Calculated properties

HSE06-D3(BJ)//r2SCAN+rVV10 with a CCSD(T) cluster correction predicts that the reaction O-MoCl4* + H2S → O-MoCl3(SH)* + HCl (co-reactant's ligand exchange; following O-H* + MoCl5 → O-MoCl4* + HCl; the grafted Mo is bonded to one O of the surface) on α-cristobalite SiO$_{2}$(101) with 4.9 single Si-OH groups per nm² (1.63 nm² cell) (remark: r2SCAN+rVV10 missed its lab check on barriers) has a forward reaction barrier from the adsorbed state of 0.72 eV, an energy of the transition state above the separated reactants of 0.02 eV, a ΔE‡_rev (adsorbed products) of 0.50 eV and an E$_{a}$,overall incl. desorption (largest energy increase from any state to a later one) of 0.76 eV.
rev-vdW-DF2 on r2SCAN+rVV10 geometries gives the reaction Si-N + HF → Si-F + H-N of one molecule with one Si-N bond in amorphous SiBCN (hydrogen content 8 at.%, cell composition Si$_{28}$B$_{24}$N$_{54}$C$_{8}$H$_{10}$) (at the bond with the lowest transition state found) (remark: barely checked against measurements; the glass is a bond-switching model; this glass's gap and easiest reactions may be those of defects; probably about 0.2 eV too low, to judge by coupled cluster on molecules; the molecule may have easier ways to react; the attacked bond doesn't fully break) an E$_{act}$ with respect to the molecule's most favorable state next to the bond of 0.16 eV.
HSE06-D3(BJ)//r2SCAN+rVV10 with a CCSD(T) cluster correction gives the etch step (*Si)2(*SiBr)SiBr + H(g) → Si-H-Si, with the radical bridging the two atoms whose bond has parted (H• breaking the Si-Si back bond) on dimer-reconstructed Si(100)-(2×1) surface with each dimer atom capped by one Br (1.18 nm² cell) (remark: this method missed its lab check on barriers; semilocal DFT tends to lower or remove radicals' barriers; the saddle covers only a later part of the step) a transition-state energy relative to the initial state of the path of 0.17 eV and a ΔE$_{TS}$ (relative to the separated reactants) of -0.28 eV.
r2SCAN+rVV10 predicts that the reaction Si2H6(g) → Si2H5* + H* (dissociative adsorption; Si2H5 goes to the Ge atom and H to the Si atom) at the two atoms of one dimer (bare Si and bare Ge) on clean Si0.75Ge0.25(001)-2×1, strained to the lattice of Si (−1.0%) (2.36 nm² cell) (remark: this method missed its lab check on barriers; one random arrangement of the alloy) has a forward reaction barrier from the adsorbed state of 0.28 eV, an energy of the transition state above the separated reactants of -0.36 eV, a reverse barrier of 1.80 eV and a ΔE‡_overall, largest rise from any state to a subsequent one of 0.28 eV.
ωB97M-V//r2SCAN+rVV10 predicts that the ligand transfer F* + HI → I* + HF, which hands I to a top Zr atom (originally bonded to 5 F and 3 O) on fluorinated ($\bar{1}$11)-oriented slab of monoclinic ZrO$_{2}$ with 18.0 × 10¹⁴ fluorine atoms per cm² (1.33 nm² cell) (remark: r2SCAN+rVV10 missed its lab check on barriers; a lower path may exist; the starting site has a lower form; the surface is metastable, as it has a lower form) has an intrinsic barrier from the adsorbed state of 0.92 eV, a ΔE$_{TS}$ (relative to the separated reactants) of 0.52 eV, a barrier for the reverse step, starting from the adsorbed products of 0.30 eV and an E$_{a}$,overall (largest rise from any state to a later one, incl. desorption) of 1.00 eV.
rev-vdW-DF2//r2SCAN+rVV10 gives the ligand transfer F* + BCl3 → Cl* + BFCl2, which hands Cl to a top Al atom (originally bonded to 2 O and 2 F) on a-Al$_{2}$O$_{3}$ surface, F surface density 7.2 nm⁻² (1.11 nm² cell) (remark: r2SCAN+rVV10 missed its lab check on barriers; a barrierless path may exist; a lower path may exist; one patch of a glass that a learned potential made; the surface is metastable, as it has a lower form) an intrinsic barrier from the adsorbed state of 0.24 eV, a ΔE$_{TS}$ (relative to the separated reactants) of -0.17 eV, a barrier for the reverse step, starting from the adsorbed products of 0.54 eV and an E$_{a}$,overall (largest rise from any state to a later one, incl. desorption) of 0.40 eV.
r2SCAN+rVV10 gives the etch step (*Si)SiCl3 + H(g) → *Si• + SiHCl3(g) (H• breaking the last Si-Si back bond; once the site has reacted with 2 Cl2) on Si$_{0.5}$Ge$_{0.5}$(100) 2×1 with a single Cl bonded to each dimer atom (1.22 nm² cell) (remark: this method missed its lab check on barriers; includes the strain of a crowded layer; one random arrangement of the alloy; semilocal DFT tends to lower or remove radicals' barriers; the saddle covers only part of the step) an intrinsic barrier from the adsorbed state of 0.33 eV, a ΔE$_{TS}$ (relative to the separated reactants) of 0.26 eV and an E$_{a}$,overall (largest rise from any state to a later one, incl. desorption) of 0.33 eV.
rev-vdW-DF2 on r2SCAN+rVV10 geometries gives the reaction Ta-O + NH3 → Ta-NH2 + H-O of one molecule with one Ta-O bond in non-crystalline Ta$_{2}$O$_{5}$ (at one 2.02 Å bond picked as typical, with the attacked Ta bonded to 6 O, and the leaving O to 2 Ta at an angle of 167° to the bond) (remark: barely checked against measurements; a learned potential made the glass; other bonds change too; probably about 0.2 eV too low, to judge by coupled cluster on molecules; the search is unsure in glasses with a metal; includes the molecule's move from another atom, where it may react more easily; the attacked bond doesn't fully break; a higher saddle may lie on the way) an E$_{act}$ with respect to the molecule's most favorable state next to the bond of 2.59 eV.